With r²SCAN+rVV10, we obtain for ordered GeSe₀.₂₅Te₀.₇₅ [Pm, No. 6] (+1.6% axial strain in the [100] direction) a strain energy Es of 9.919 meV/atom and a σ (uniaxial, tension positive) of 0.947 GPa. Calculations on tungsten (W) [Pm-3n, No. 223] (-2% axial strain in the [111] direction) with GFN1-xTB (tight binding) yield a strain energy Es of 1.955 meV/atom and a σ (uniaxial, tension positive) of -1.710 GPa. Calculations on CdClI [P2₁/m, No. 11] (+1.2% axial strain in the [001] direction) with DFT-LDA (remark: doubtful: it relaxed to a cell whose proportions differ from the given one's by over 8%) yield a strain energy Es of 0.547 meV/atom and a σ (uniaxial, tension positive) of 0.546 GPa. With MACE-MPA-0 (machine-learned potential), we obtain for Ga₆AuCa [P4/mmm, No. 123] (biaxially strained by +1.5% in the (001) plane) a strain energy Es of 1.461 meV/atom and a half-trace of the in-plane stress tensor (compression negative) of 0.769 GPa. With PET-MAD-S 1.6+D3(BJ) (machine-learned potential), we obtain for ZnWO4 [P2/c] (-1% biaxial strain in the (010) plane) a strain energy Es of 1.772 meV/atom and a half-trace of the in-plane stress tensor (compression negative) of -2.645 GPa. With r²SCAN, we obtain for Rb3KCu2Sb2 [Pm] (-1.2% uniaxial strain along [100]) a strain energy Es of 0.129 meV/atom and a σ (uniaxial, tension positive) of -0.114 GPa. Calculations on MoTi₂ZrN₄ [R3m, No. 160] ((0001)-plane biaxial strain: -1.5%, cell clamped out of plane) with r²SCAN yield a strain energy Es of 10.19 meV/atom and a half-trace of the in-plane stress tensor (compression negative) of -10.39 GPa. Calculations on rhombohedral double perovskite TaBiBa₂O₆ (shear strain of +3.6% between the [1-100] and [0001] directions) with CHGNet 0.3.0 (machine-learned potential) yield a strain energy Es of 1.139 meV/atom and a shear stress of 1.020 GPa. Calculations on Au₃AgPd₂₀ [I4/mmm, No. 139] (+2.4% axial strain in the [110] direction) with PET-OMat-S (machine-learned potential) yield a strain energy Es of 1.464 meV/atom and a σ (uniaxial, tension positive) of 1.250 GPa. With PET-OMat-S+D3(BJ) (machine-learned potential), we obtain for Ag₃PSe₄ [Pmn2₁, No. 31] (biaxially strained by -3% in the (001) plane) a strain energy Es of 9.744 meV/atom and a half-trace of the in-plane stress tensor (compression negative) of -2.218 GPa. Calculations on Pd₅MnSi [P4/mmm, No. 123] (biaxially strained by +3.6% in the (001) plane) with GGA-PBEsol yield a strain energy Es of 25.28 meV/atom and a half-trace of the in-plane stress tensor (compression negative) of 6.937 GPa. With SevenNet-0 (machine-learned potential), we obtain for ZnInAsSe [R3m] (+3% biaxial strain in the (0001) plane) a strain energy Es of 11.81 meV/atom and a half-trace of the in-plane stress tensor (compression negative) of 2.199 GPa.